DFT results

At the r2SCAN+rVV10 with HSE06 band edges level, MgCl$_2$/PtSe$_2$ bilayer shows a ΔE$_c$ (MgCl$_2$ relative to PtSe$_2$) of 2.29 eV.
At the r2SCAN+rVV10 with HSE06 band edges level, Cu$_2$WS$_4$/WS$_2$ bilayer shows a ΔE$_c$ (Cu$_2$WS$_4$ relative to WS$_2$) of -0.0545 eV.
According to r2SCAN+rVV10 with HSE06 band edges, AlOCl/BiClTe bilayer has a ΔE$_c$ (AlOCl relative to BiClTe) of 3.02 eV.
At the r2SCAN+rVV10 with HSE06 band edges level, WTe$_2$/WSTe bilayer shows a ΔE$_c$ (WTe$_2$ relative to WSTe) of -0.585 eV.
According to r2SCAN+rVV10 with HSE06 band edges, WSi$_2$N$_4$/WSe$_2$ bilayer has a ΔE$_c$ (WSi$_2$N$_4$ relative to WSe$_2$) of 0.518 eV.
According to r2SCAN+rVV10 with HSE06 band edges, WSe2 on HfNI has a ΔE$_c$ (WSe$_2$ relative to HfNI) of 0.349 eV.
According to r2SCAN+rVV10 with HSE06 band edges, CaI2 on SnS2 has a ΔE$_c$ (CaI$_2$ relative to SnS$_2$) of 2.50 eV.
According to r2SCAN+rVV10 with HSE06 band edges, Mo$_{0.5}$W$_{0.5}$Te$_2$/GaTe bilayer has a ΔE$_c$ (Mo$_{0.5}$W$_{0.5}$Te$_2$ relative to GaTe) of -0.0865 eV.
At the r2SCAN+rVV10 with HSE06 band edges level, PbI$_2$/In2Se3-up bilayer shows a ΔE$_c$ (PbI$_2$ relative to In$_2$Se$_3$-up) of 1.10 eV.
At the r2SCAN+rVV10 with HSE06 band edges level, MoSi$_2$N$_4$/WSe$_2$ bilayer shows a ΔE$_c$ (MoSi$_2$N$_4$ relative to WSe$_2$) of -0.0934 eV.
According to r2SCAN+rVV10 with HSE06 band edges, MgI$_2$/PbI$_2$ bilayer has a ΔE$_c$ (MgI$_2$ relative to PbI$_2$) of 1.78 eV.
According to r2SCAN+rVV10 with HSE06 band edges, SnSe$_2$/ZrS$_2$ bilayer has a ΔE$_c$ (SnSe$_2$ relative to ZrS$_2$) of -0.0722 eV.
According to r2SCAN+rVV10 with HSE06 band edges, WSeS/HfS$_2$ bilayer has a ΔE$_c$ (WSeS relative to HfS$_2$) of 0.862 eV.
At the r2SCAN+rVV10 with HSE06 band edges level, HfNI on CdI2 shows a ΔE$_c$ (HfNI relative to CdI$_2$) of -0.299 eV.
According to r2SCAN+rVV10 with HSE06 band edges, PtS$_2$/PtSeS bilayer has a ΔE$_c$ (PtS$_2$ relative to PtSeS) of 0.325 eV.
At the r2SCAN+rVV10 with HSE06 band edges level, PbI$_2$/WSeTe bilayer shows a ΔE$_c$ (PbI$_2$ relative to WSeTe) of -1.08 eV.